Simulation summary

## Pb$_{3}$Hf$_{2}$SnO$_{9}$ (space group P4mm, tetragonal)
r2SCAN+rVV10 results
hole mass (harmonic mean over directions): 0.746 m_e

## Si$_{2}$As$_{2}$O (space group Cmc2$_{1}$, orthorhombic), ε$_{biax}$ = -2.25% in the (100) plane
PBEsol+D3(BJ) results
hole mass (harmonic mean over directions): 0.524 m_e

## MgZnSi2N4 (space group Pc), -1.2% uniaxial strain along [010]
PBEsol results
hole mass (harmonic mean over directions): 1.143 m_e
energy relative to the unstrained cell: 1.422 meV/atom
uniaxial stress, positive in tension: -3.283 GPa

## BaSr$_{2}$MgGe$_{2}$O$_{8}$ (space group P$\bar{3}$m1, trigonal)
PW91 results
remark: doubtful
hole mass (harmonic mean over directions): 1.823 m_e

## ordered GaTe$_{0.25}$Se$_{0.5}$S$_{0.25}$ (space group R3m, rhombohedral), ε$_{biax}$ = -1.2% in the (0001) plane
PBE+D3(BJ) results
hole mass (harmonic mean over directions): 0.256 m_e
energy relative to the unstrained cell: 2.598 meV/atom
mean in-plane stress, positive in tension: -1.313 GPa

## ordered AlP$_{0.5}$As$_{0.5}$ (space group R3m, rhombohedral)
revTPSS results
hole mass (harmonic mean over directions): 0.299 m_e

## ScInO$_{3}$ (space group R3c, rhombohedral), ε$_{biax}$ = -1.5% in the (10$\bar{1}$0) plane
PBE results
hole mass (harmonic mean over directions): 1.863 m_e

## SiO$_{2}$ (space group P6$_{2}$22, hexagonal)
mBJ results
remark: doubtful
hole mass (harmonic mean over directions): 3.772 m_e

## Na$_{6}$S$_{5}$O (space group P31m, trigonal)
PBE+D3(BJ) results
hole mass (harmonic mean over directions): 2.231 m_e

## YLuTa$_{2}$O$_{8}$ (space group P2, monoclinic), (010) in-plane biaxial strain of +2.4%, no out-of-plane cell relaxation
SCAN results
hole mass (harmonic mean over directions): 1.650 m_e

## Al2AsSb (space group P3m1), +1% uniaxial strain along [0001]
r2SCAN results
hole mass (harmonic mean over directions): 0.245 m_e

## TiO$_{2}$ (space group Fm$\bar{3}$m, cubic), same cell size and shape as ZrO$_{2}$
MS2 results
hole mass (harmonic mean over directions): 0.578 m_e
expt.: unstrained TiO2 (anatase, I41/amd): hole mass 0.8 m_e

## Y5Al3N8 (space group C2/m)
PBEsol results
remark: doubtful: this method may have relaxed the cell to another structure than the given one
hole mass (harmonic mean over directions): 0.426 m_e

## SrHfO$_{3}$ (space group R3m, rhombohedral)
LAK results
remark: doubtful
hole mass (harmonic mean over directions): 1.280 m_e

## HfSn$_{3}$S$_{8}$ (space group R$\bar{3}$m, rhombohedral), ε$_{biax}$ = +1% in the (0001) plane
PBEsol results
hole mass (harmonic mean over directions): 1.009 m_e
energy relative to the unstrained cell: 1.068 meV/atom
mean in-plane stress, positive in tension: 0.895 GPa

## niningerite (MgS), +5.4% [001]/[110] shear strain
r2SCAN results
hole mass (harmonic mean over directions): 0.525 m_e
energy relative to the unstrained cell: 9.666 meV/atom
shear stress: 3.261 GPa